formula; space group; system; functional; result
Heusler Fe₂VGa; -; -; r²SCAN; "high-frequency edge of the phonon DOS 301 1/cm; mean vibrational frequency 215 1/cm; Debye temperature ΘD based on the mean phonon frequency ⟨ω⟩ 413 K; maximum phonon gap 0 1/cm; vibrational zero-point energy 40.0 meV/atom; cv at 298 K 0.391 J/(g K)"
langasite-type Ca₃Al₃NbSi₂O₁₄; -; -; r²SCAN; "u_rms of Si along c at 298 K 0.069 Å; Si RMS displacement ⊥ c at 298 K 0.074 Å; u_rms of O along c at 298 K 0.086 Å; O RMS displacement ⊥ c at 298 K 0.097 Å"
Mo3Te2S4; P3m1; holes; HSE06 + SOC; "Seebeck coefficient at 900 K and a carrier concentration of 1e+18 cm⁻³ -10 uV/K; Seebeck coefficient at 900 K and a carrier concentration of 1e+19 cm⁻³ -10 uV/K; Seebeck coefficient at 900 K and a carrier concentration of 1e+20 cm⁻³ -7 uV/K; Seebeck coefficient at 900 K and a carrier concentration of 1e+21 cm⁻³ 14 uV/K"
CaSn2O5; P-1; holes; HSE06 + SOC; "Seebeck coefficient at 300 K and a carrier concentration of 1e+18 cm⁻³ 745 uV/K; Seebeck coefficient at 300 K and a carrier concentration of 1e+19 cm⁻³ 547 uV/K; Seebeck coefficient at 300 K and a carrier concentration of 1e+20 cm⁻³ 351 uV/K; Seebeck coefficient at 300 K and a carrier concentration of 1e+21 cm⁻³ 165 uV/K"
KHo₂CuSe₄; Cmcm; at 600 K; r2SCAN+rVV10; "phonon thermal conductivity (κph) 1.1 W/mK; isotopically pure lattice thermal conductivity 1.1 W/mK; lattice contribution to the thermal conductivity with 100 nm grains 0.91 W/mK; lattice thermal diffusivity 0.66 mm²/s; volumetric heat capacity at constant volume 1.66 MJ/(m³ K); heat-capacity-weighted anharmonic linewidth (% of frequency) 4.9"
Cu₄O(PO₄)₂; Pnma; -; r²SCAN; "square root of the a-axis mean-square displacement of O at 298 K 0.078 Å; root-mean-square displacement of oxygen atoms along b at 298 K 0.098 Å; u_rms of O along c at 298 K 0.111 Å"
YScO2Te; P21/m; at 600 K; r²SCAN; "phonon thermal conductivity (κph) 3.2 W/mK; isotopically pure lattice thermal conductivity 3.2 W/mK; lattice contribution to the thermal conductivity with 100 nm grains 2.6 W/mK; lattice thermal diffusivity 1.5 mm²/s; volumetric heat capacity at constant volume 2.11 MJ/(m³ K); heat-capacity-weighted anharmonic linewidth (% of frequency) 3.7"
Zn₄TeSe₃; R3m; -; r2SCAN and r2SCAN+rVV10; "largest linear electro-optic coefficient 3.06 pm/V; largest product of the cubed refractive index and the Pockels coefficient 54.5 pm/V; largest electro-optic n³r normalised to the permittivity along the field 5.65 pm/V"